Calculated properties

formula  space group  functional  result
Mg2HgS3  Cmc2_1  DD-r²SCANH with spin-orbit coupling  excess of the least direct gap over the band gap by DD-r2SCANH 0.00 eV
full-Heusler ScPd2Sn(110)  -  RPBE  adsorption energy of C by RPBE 2.561 eV; adsorption energy of CH3 by RPBE 0.85 eV; adsorption energy of C less that of CH3 by RPBE 1.71 eV
CaPt3Ag2  P6/mmm  DFT (r2SCAN)  net magnetic moment 0.00 μB/atom
Ba3SnO5  I4/mcm  DFT (r2SCAN)  volume 18.5 Å³/atom